{"compound": "wurtzite zinc oxide", "space_group": "P63mc, #186", "system": "interstitial N atom (N_{i}), total magnetization (μB): 0 for q = +3, 1 for q = +2", "method": "DD-r²SCAN", "remark": "the same atoms are lower as another defect; one charge is never the lowest (negative U); such values missed their lab check", "FWHM at 0 K of the luminescence from electron capture by a centre of charge +3 [eV]": 0.49}
{"compound": "inward diffusion of O at the ferromagnetic Co(0001) surface", "system": "O coverage 2.1 atoms/nm², from the most stable surface site to the most stable subsurface site up to 2.15 Å deep", "method": "BEEF-vdW on rescaled rev-vdW-DF2 geometries", "overall activation energy (no ZPE) [eV]": 2.56}
{"compound": "process e⁻ + Ga(SiH3)3 → Ga(SiH3)2 + SiH3⁻ (dissociative attachment, gas phase)", "method": "CCSD(T)//ωB97X-D3(BJ)", "remark": "not checked against measurements", "thermodynamic threshold energy at 0 K [eV]": 1.46}
{"compound": "diamond (carbon)", "system": "interstitial H atom (H_{i}), charge 0, spin 1/2, about D3d symmetry, nucleus: C with 4 C at 1.52 to 1.55 Å, 2.29 Å from the atom with the most spin, mean of 6 alike", "method": "DD-PBE0 on HSE06 geometries", "¹³C Fermi contact term a [MHz]": 19.3, "anisotropic ¹³C HFC A_aniso (A∥ = A_iso + 2A_aniso) [MHz]": 1.71, "local spin population from Voronoi analysis [electrons]": 0.016}
{"compound": "gas-phase reaction AsI → As + I", "method": "PBE0-D3(BJ)", "initial-state As-I bond length for the ligand that is lost [Å]": 2.486, "total Wiberg-Mayer bond order to the leaving ligand": 1.29, "relaxed force constant of the bond that breaks [N/m]": 189, "q_Bader(leaving ligand) in the reactant [e]": -0.21, "electronic dissociation energy to frozen fragments [kJ mol⁻¹]": 241}
{"compound": "Mg replacing Si in the Mo(110) / a-SiO2 / Mo(110) stack with 1.8 O atoms per nm² in excess", "system": "in amorphous SiO2, 3.2 Å from the outermost electrode layer at interface 1, site with 4 O nearest neighbours, areal density 8.9×10¹³ cm⁻²", "method": "LAK", "remark": "one site in one model; includes another atom's leaving its site; includes a wider rearrangement of the stack; only its sign was checked against measurements", "electron Schottky barrier shift (positive if the effective work function rises) [eV]": -0.09}
{"compound": "isolated slab of 6 cation layers cleaved from bulk rutile SnO2 (P42/mnm) along the (101) plane", "system": "O → NH substitution, 1 per 27 Å² on each side", "method": "r²SCAN+rVV10", "remark": "not checked against measurements", "mean d(M–NH) for surface NH bonded to 2 cations [Å]": 2.09, "average net charge from Bader analysis of surface NH attached to 2 metal centers [e]": -0.95, "mean d(M–O_2c) at the surface [Å]": 2.00, "avg. Bader charge of surface O (CN = 2) [e]": -1.23, "mean d(M–O_3c) at the surface [Å]": 2.12, "avg. Bader charge of surface O (CN = 3) [e]": -1.27}
{"compound": "precursor complex for gas-phase formation of W(SiH2ClO)ClF4 by addition of WOF4 and SiH2Cl2", "system": "S = 0", "method": "PBE0-D3(BJ)//ωB97X-D3(BJ)", "remark": "not checked against measurements", "ΔH(298 K) relative to separated reactants [kJ mol⁻¹]": -24.5}
{"compound": "quartz (silica)", "space_group": "P3221, #154", "system": "interstitial Li atom (Li_{i}), charge 0, spin 1/2, about C1 symmetry, nucleus: O with 2 Si at 1.60 to 1.65 Å, 1.65 Å from the atom with the most spin", "method": "PBEsol on HSE06 geometries", "remark": "this charge is never the stable one; its structure isn't quite that of the measured centre", "¹⁷O hyperfine coupling (A_xx + A_yy + A_zz)/3 [MHz]": -75.9, "anisotropic ¹⁷O hyperfine coupling constant b (A∥ = a + 2b) [MHz]": -2.99, "e²qQ/h for ¹⁷O [MHz]": -5.62, "local spin population from Voronoi analysis [electrons]": 0.033}
{"compound": "amorphous ternary oxide containing indium and zinc in a mole ratio of 2 to 1", "system": "11 non-hydroxyl O atoms (those within 4 Å of the defect) at interstitial H (charge -1; as a hydroxyl; nearest metals In at 2.5 Å, In at 2.8 Å, In at 2.8 Å, In at 3.1 Å and In at 3.4 Å)", "method": "DFT (r2SCAN)", "remark": "not checked against measurements; a learned potential made the glass; metals trap two of the electrons, and in HSE06 such forms are almost never as stable as charge +1; includes a lasting rearrangement of the glass; without the cell's charged background, about 0.2 eV higher per unit of positive charge", "initial-state contribution to the mean oxygen 1s binding-energy shift from the same atoms in the absence of the defect [eV]": -0.01}
{"compound": "Si(100)-(2×1):H with one H per dimer atom", "system": "reaction Si-H* + Hf(MeCp)2Me(OMe) → Si-Hf(MeCp)2(OMe)* + CH4 (Hf(MeCp)2Me(OMe) = methoxo(methyl)bis(methylcyclopentadienyl)hafnium), 1.18 nm² slab cell, gas phase at 10 Pa", "method": "transition-state theory on r²SCAN+rVV10", "remark": "this method missed its lab check on sticking probabilities; with estimated vibrations", "Arrhenius activation energy referenced to the adsorbed state at 250 °C [eV]": 1.35, "log10 of the pre-exponential factor for the reaction from the adsorbed state in s⁻¹ at 250 °C": 13.2, "log k (base 10, k in s⁻¹) for the surface reaction from the adsorbed state at 250 °C": 0.2, "log10(k_−1/s⁻¹) for the reverse step at 250 °C": 0.8, "log10 of the probability of reaction per gas-surface collision at 250 °C": -12.9}
{"compound": "CH3NCH2(ads) on W(110)", "method": "detailed balance with unit sticking on optB88-vdW//rev-vdW-DF2", "remark": "the same calculation in rev-vdW-DF2 missed its lab check on binding energies", "log10 of the rate constant for desorption in s⁻¹ at 200 °C": -10.7, "log10 of the rate constant for desorption in s⁻¹ at 300 °C": -5.8, "log10 of the rate constant for desorption in s⁻¹ at 400 °C": -2.3}